{"formula": "MoZnF6", "sg": "C2/m", "xc": "LDA", "magnetization M [μ_B/atom]": 0.25}
{"formula": "strontium hexafluorotitanate", "case": "(110)-oriented slab, about 9 Å thick (on the ordered crystal's own axes)", "xc": "r2SCAN", "calculated bandgap energy [eV]": 3.60}
{"formula": "Zr5ScN6", "sg": "C2/m", "xc": "SevenNet-l3i5 (machine-learned potential)", "lowest zone-centre optic mode frequency (negative when imaginary) [cm⁻¹]": 139.3}
{"formula": "SnGe2SiSeS7", "sg": "P1", "xc": "HSE06", "density [g/cm3]": 3.183, "mean NN distance [angstrom]": 2.211, "unit-cell edge length a [angstrom]": 5.784, "unit-cell parameter b [angstrom]": 5.840, "unit-cell edge length c [angstrom]": 9.198, "mean Se–neighbor distance (2 nearest neighbors) [angstrom]": 2.323}
{"formula": "thallium triiodide", "sg": "Pnma", "case": "(010) surface plane, 9.3 Å film", "xc": "r2SCAN", "surface energy γ [J/m2]": 0.07}
{"formula": "NaRbSe", "sg": "P4/nmm", "case": "(100) surface plane, 12.0 Å film", "xc": "HSE06", "E_vac − E_VBM [eV]": 4.26}
{"formula": "GdSr2O4", "sg": "Pbam", "case": "(100) surface plane, 6.1 Å film", "xc": "PBEsol", "surface energy γ [J/m2]": 1.24}
{"formula": "Ti6RuFe", "sg": "I4/mmm", "xc": "PBEsol", "lowest zone-centre optic mode frequency (negative when imaginary) [cm⁻¹]": 159.5}
{"formula": "Hf3ZrN", "sg": "Pm-3m", "xc": "PBEsol", "compression modulus [GPa]": 154}
{"formula": "GaAl15Pd16", "sg": "Fm-3m", "xc": "HSEsol", "near-Fermi-level density of states (DOS, window half-width ≈ 0.4 eV) [states/eV per atom]": 0.284}
{"formula": "HfZrNb2Si2", "sg": "I4mm", "xc": "vdW-DF3-opt1", "near-Fermi-level density of states (DOS, window half-width ≈ 0.2 eV) [states/eV per atom]": 0.475}
{"formula": "TiNa2O3", "case": "(001)-oriented slab, about 8 Å thick, with Li for the outermost Na", "xc": "optB86b-vdW", "E_vac − E_VBM [eV]": 6.36}
{"formula": "TiHfSe2Te2", "sg": "P3m1", "case": "Sb at the Te position (site 1 of 4), 1 in 12", "xc": "HSE06+D3(BJ)", "ΔE_sub [eV]": 1.39}
{"formula": "Sn2Ir2Ba", "sg": "I4/mmm", "case": "(100) surface plane, 4.4 Å film", "xc": "r2SCAN", "remark": "doubtful: it includes the strain energy of another functional's geometry", "surface energy γ [J/m2]": 0.89}
{"formula": "delta-chromium", "case": "Sb substitutional (14-fold site), 1 in 32", "xc": "PET-OMat-S (machine-learned potential)", "ΔE_sub [eV]": 1.63}
{"formula": "Al3ZnSc3Ge2", "sg": "P-62m", "case": "(10-10) surface plane, 5.9 Å film", "xc": "PBEsol", "near-Fermi-level density of states (DOS, window half-width ≈ 0.2 eV) [states/eV per atom]": 0.404}